DFT results

HSE06-D3(BJ)//r²SCAN+rVV10 predicts that a neutral Mg atom on In's site in H-covered InP(001)-2×2 (one H on each dimer, 1.39 nm² cell) (remark: r2SCAN+rVV10 missed its lab check; a carrier lies partly on the slab's underside; its electronic state is in doubt) has a segregation energy from the tenth atomic layer to the second atomic layer (negative if favourable) of -0.32 eV, a segregation energy from the tenth atomic layer to the fourth atomic layer (negative if favourable) of -0.28 eV, a segregation energy from the tenth atomic layer to the sixth atomic layer (negative if favourable) of -0.05 eV and a segregation energy from the tenth atomic layer to the eighth atomic layer (negative if favourable) of -0.03 eV.
RPBE//r²SCAN+rVV10 predicts that a neutral Be atom on In's site in H-covered InP(001)-2×2 (one H on each dimer, 1.39 nm² cell) (remark: r2SCAN+rVV10 missed its lab check; a carrier lies partly on the slab's underside; may include the trapping of the dopant's carrier) has a segregation energy from the tenth atomic layer to the second atomic layer (negative if favourable) of 0.15 eV, a segregation energy from the tenth atomic layer to the fourth atomic layer (negative if favourable) of -0.44 eV, a segregation energy from the tenth atomic layer to the sixth atomic layer (negative if favourable) of -0.09 eV and a segregation energy from the tenth atomic layer to the eighth atomic layer (negative if favourable) of -0.10 eV.